Calculated properties

When a neutral Se atom on As's site in adsorbate-free c(4×4)β GaAs(001) (surface supercell of 1.28 nm²) is calculated with r2SCAN+rVV10, the mean length of the Se atom's bonds to the host (in the top atomic layer) is 2.56 Å, the mean length of the Se atom's bonds to the host (in the fourth atomic layer) is 2.53 Å, the mean length of the Se atom's bonds to the host (in the sixth atomic layer) is 2.55 Å and the mean length of the Se atom's bonds to the host (in the eighth atomic layer) is 2.55 Å.